Computed values

r²SCAN run on Ni2Pd6Te in C2/m finished: largest atomic magnetic moment = 1.05 μB, J_s = 0.00 T, spin polarization ratio at the Fermi energy (absolute value) = 0.00 %, energy by which FM order is favored over the best competing order = -5.5 meV per magnetic atom
r²SCAN run on LiNbO3-type magnesium metasilicate finished: bulk modulus B = 243 GPa; vs experimental value: MgSiO3 (enstatite, orthorhombic pyroxene): bulk modulus = 107.8 GPa (298 K, adiabatic, isotropic average)
r2SCAN+rVV10 run on Ga2O(CN2)2 in P42/mnm finished: ΔH_f = -0.26 eV atom⁻¹
a photovoltaic cell's simulation (drift-diffusion, with HSE06's gap and AMSET on r2SCAN's bands) run on Zn2SnSe4 in I-42m, light: 520, lifetime: 1, gap: HSE06, bands: semilocal finished: optical-to-electrical conversion efficiency under 520 nm laser irradiation = 54.9 %, open-circuit voltage under 520 nm laser illumination = 1.54 V, short-circuit responsivity under a 520 nm laser = 413 mA/W, FF under 520 nm laser irradiation = 86 %
r2SCAN+rVV10 run on TlInAs2 in Cmmm finished: mass density = 6.33 g/cm³, energy relative to competing phases = 134 meV atom⁻¹, E_coh per atom = 2.84 eV atom⁻¹, D(E_F) = 0.01 per eV per atom
r²SCAN run on Mn5SiO12 in Cmmm, (100) face finished: work function = 6.49 eV
r²SCAN run on HfMnSiH in P4/nmm, (101) face finished: surface energy σ = 1.73 J/m²
HSE run on SiO2 (silicon(IV) oxide) in I-42d finished: calculated energy band gap = 7.72 eV; vs experimental value: SiO2 (quartz, P3121): band gap = 9.0 eV (approximate)
r²SCAN run on YFe4Si2 in Pnnm, (010) face finished: surface energy σ = 2.03 J/m²
r2SCAN+U run on CuNiO2 in Cmcm finished: bulk modulus B = 184 GPa
r²SCAN run on TiVZn4 in F-43m finished: shear modulus = 80 GPa, Young's modulus (Y) = 195 GPa
r²SCAN run on ZnGeN2 (zinc germanium dinitride) in P3m1 finished: mass density = 5.98 g/cm³, E_coh per atom = 3.86 eV atom⁻¹, D(E_F) = 0.015 per eV per atom
r²SCAN run on CuZr2N3 in R-3m finished: magnetic moment per atom = 0.00 μB/atom
r2SCAN+U run on Al2RuVO6 in R3 finished: cell volume per atom = 9.5 Å3/atom
r²SCAN run on ReFe4 in Fmmm finished: energy relative to competing phases = 36 meV atom⁻¹
HSE run on MoTeSe in Cm finished: calculated smallest direct band-gap energy E_g,dir = 1.56 eV
HSE run on CaRu2O6 in P-31m finished: magnetic moment per atom = 0.00 μB/atom
r²SCAN run on Cs2Pt (caesium platinide) in P-3m1 finished: mass density = 5.55 g/cm³, energy relative to competing phases = 139 meV atom⁻¹, E_coh per atom = 2.36 eV atom⁻¹
r2SCAN+rVV10 run on Ti2AsF in Pc finished: ΔH_f = -1.81 eV atom⁻¹
RPBE against the same mixture relaxed again run on Ti2NiB2 in Cmmm, compare: mixture finished: RPBE reaction energy for formation from the competing phases = 21 meV atom⁻¹
r2SCAN+rVV10 run on ordered AlGe0.75Si0.25Se in Pm finished: mass density = 3.86 g/cm³, energy relative to competing phases = 13 meV atom⁻¹, E_coh per atom = 4.14 eV atom⁻¹
r2SCAN+U run on Cu2Ni5O8 in I4/m finished: cell volume per atom = 9.7 Å3/atom
HSE run on Fr2RbSb in F-43m finished: calculated energy band gap = 0.88 eV
r2SCAN+rVV10 run on Cs2SrCdI6 in R3 finished: shear modulus = 3 GPa, Young's modulus (Y) = 7 GPa